Task: estimate the r2SCAN with HSE06 band edges result for a Be_B center in Al7BN8 [Cm] (growth conditions most conducive to defect formation) (remark: further charges may be stable).
Answer: formation energy (E_F = E_g/2) -1.39 eV

Task: estimate the HSE06 result for a V_Te center in ordered AgTe0.5S1.5 [Cc] (remark: further charges may be stable).
Answer: (0/+) CTL above the VBM 0.56 eV, (0/+) CTL below the CBM 1.72 eV, (2−/0) CTL above the VBM 1.81 eV, (2−/0) CTL below the CBM 0.46 eV, (4−/2−) CTL above the VBM 1.95 eV and (4−/2−) CTL below the CBM 0.32 eV

Task: estimate the HSE06 result for perovskite NaNiF3 (010) (NaF-terminated, with F beneath, from the bulk band edges).
Answer: ionization energy 7.26 eV

Task: estimate the r2SCAN+rVV10 result for GeAsP [P21].
Answer: monolayer thickness excluding van der Waals radii 3.08 Å, bulk layer spacing d 5.18 Å and shortest distance between atoms in adjacent layers 3.47 Å